[PBE] PtRh (R-3m), -0.8% biaxial strain in the (0001) plane: density of states within about 0.2 eV of the Fermi level = 1.768 states/eV per atom, mean Fermi velocity = 4.109 10⁵ m/s, energy relative to the unstrained cell = 2.889 meV/atom, mean in-plane stress, positive in tension = -3.751 GPa